Within HSE06, MoTa4NbC6 [P3m1, No. 156] is found to have an average DOS within approximately ±0.4 eV of the Fermi level of 0.303 states/eV per atom.

Ag2CdSiSeTe3 [Cm] (-1.2% biaxial strain in the (100) plane) was studied in HSE06 (remark: without LO-TO splitting), where its ω_max(Γ) equals 391 1/cm.